First-principles data

interstitial O near the interface of Al2O3 on cation-terminated In0.5Ga0.5As(001), 0.7 Å into the In0.5Ga0.5As from interface 2, the lower cation-terminated (001) face of In0.5Ga0.5As against Al2O3, bonded to 1 As + 1 In at charge +2, bonded to 1 Al + 1 Ga + 1 In at charge -2 / DFT-HSE06 (remark: one site in one model; a metastable level; includes a wider rearrangement of the stack; the defect moves or rebonds away from this site; not converged with the cell's size; a charge may be bound only by the small cell; its depth differs with its charge; this method missed its lab check) / transition level above valence band of In0.5Ga0.5As (-1/-2): 0.06 eV / transition level below conduction band of In0.5Ga0.5As (-1/-2): 0.46 eV / transition level above valence band of amorphous Al2O3 (-1/-2): 1.99 eV / transition level below conduction band of amorphous Al2O3 (-1/-2): 3.45 eV